Simulation summary

compound  space group  case  functional  remark  result
S5Sb4  P21, no. 4  -  r2SCAN+D3(BJ)  -  lattice parameter a 6.884 Å; unit-cell parameter b 11.94 Å; c lattice constant 7.080 Å; ρ_calc 4.082 g/cm³; mean nearest-neighbour distance 2.442 Å; β (conventional cell) 115.2 deg
sodium chromium titanium sulfide NaCrTiS4  Cm, no. 8  -  MACE-MPA-0 (machine-learned potential)  -  V/N 20.8 Å^3/atom
Sc6InAgZn4 intermetallic  I4/mmm, no. 139  -  MACE-MPA-0 (machine-learned potential)  -  formation energy per atom -0.37 eV per atom
carbon ditelluride  Pa-3, no. 205  pressure: 1.5 GPa  PET-OMat-S+D3(BJ) (machine-learned potential)  without LO-TO splitting  highest optical phonon frequency at Γ 1071 cm-1
hafnium zirconium titanium nitride Hf2ZrTi3N6  C2/m, no. 12  pressure: 12 GPa  HSE06  without LO-TO splitting  highest optical phonon frequency at Γ 590 cm-1
LuTiNO2  I212121  -  r2SCAN+D3(BJ)  -  wavenumber of the lowest-lying optical phonon at the Brillouin zone centre (negative if imaginary) -35.56 cm-1; mean clamped-ion dielectric constant 7.132; isotropically averaged refractive index n(λ → ∞) 2.671
GeKMg3P4Rb  P2, no. 3  uniaxial [001] strain of +2.4%, laterally clamped  PBEsol  without LO-TO splitting  highest optical phonon frequency at Γ 372 cm-1
Ta4Nb4Ni3Pd intermetallic  I4mm, no. 107  -  r2SCAN  -  density of states within about 0.4 eV of the Fermi energy 0.803 states/eV per atom; energy relative to the composition-weighted average of TaNbPd and TaNbNi in their P4/nmm forms 12.63 meV atom⁻¹
silver mercury gallium telluride AgHg2GaTe4  I-42m, no. 121  biaxially strained by +2.4% in the (001) plane  BEEF-vdW  -  V/N 35.9 Å^3/atom
CGeSiSn  R3m, no. 160  -  LDA  -  wavenumber of the lowest-lying optical phonon at the Brillouin zone centre (negative if imaginary) 93.93 cm-1
ordered Hg0.2Zn0.8S0.6Se0.4  R3m, no. 160  -  PET-OMAD-S (machine-learned potential)  -  GH 26.39 GPa; Young's modulus E in the Hill approximation 69.77 GPa; elastic stiffness constant C11 98.92 GPa; elastic stiffness constant C12 49.28 GPa; elastic stiffness constant C13 41.34 GPa; elastic stiffness constant C33 128.2 GPa
Al2AsBi2In  P3m1, no. 156  -  PBEsol  -  elastic stiffness constant C33 85.72 GPa; elastic stiffness constant C44 18.44 GPa; Voigt-Reuss-Hill Poisson ratio ν_VRH 0.314; longitudinal sound speed in the polycrystalline material 3.460 km s⁻¹; polycrystalline transverse sound velocity 1.800 km s⁻¹; Debye temperature ΘD from the average sound velocity 191.8 K
ZrAuIn intermetallic  P-6m2, no. 187  -  HSE06  doubtful: the cell's symmetry or starting geometry may have kept it from a lower structure  density of states within about 0.4 eV of the Fermi energy 0.474 states/eV per atom; ω_max(Γ) of the simulation cell 198.6 cm-1
lanthanum hafnium zirconium oxide La2HfZrO7  Cm, no. 8  pressure: 15 GPa  PBEsol  -  V/N 12.3 Å^3/atom
delafossite silver indium oxide  R-3m, no. 166  +2% [11-20] uniaxial strain  SOGGA  -  wavenumber of the lowest-lying optical phonon at the Brillouin zone centre (negative if imaginary) 83.87 cm-1
AuInSe2  R-3m  -  PET-OMAD-S (machine-learned potential)  without LO-TO splitting  highest optical phonon frequency at Γ 256 cm-1
LiZrRhSn intermetallic  F-43m, no. 216  biaxially strained by -2.25% in the (001) plane  GW (G₀W₀@HSE06)  -  theoretical energy band gap 1.63 eV
sodium copper carbide NaCuC2  P4/mmm, no. 123  -  PET-MAD-S 1.6 (machine-learned potential)  -  wavenumber of the lowest-lying optical phonon at the Brillouin zone centre (negative if imaginary) 83.50 cm-1
Pd5In7 intermetallic  I4mm, no. 107  -  r2SCAN  -  V/N 20.5 Å^3/atom
CuAg2SnTe4  I-42m  -  MACE-MPA-0 (machine-learned potential)  -  V/N 31.9 Å^3/atom
Rh2Ni3  I4/mmm  -  SOGGA  -  formation energy per atom 0.07 eV per atom
ScCd2 intermetallic  P6/mmm, no. 191  -  PBEsol  -  wavenumber of the lowest-lying optical phonon at the Brillouin zone centre (negative if imaginary) 59.95 cm-1; ab-plane electron-phonon resistivity at 300 K 21.35 μΩ·cm; c-axis ρe-ph at 300 K 13.03 μΩ·cm; electron-phonon mass enhancement parameter λ 0.344; conduction-electron mean free path at 300 K 6.482 nm
V6SnSb  Pm-3  -  PBEsol  -  Voigt-Reuss-Hill Poisson ratio ν_VRH 0.334; longitudinal sound speed in the polycrystalline material 5.956 km s⁻¹; polycrystalline transverse sound velocity 2.971 km s⁻¹; Debye temperature ΘD from the average sound velocity 406.2 K
HfTaIn4  P4/mmm  -2% biaxial strain in the (001) plane  WC+SOC  -  theoretical energy band gap 0.00 eV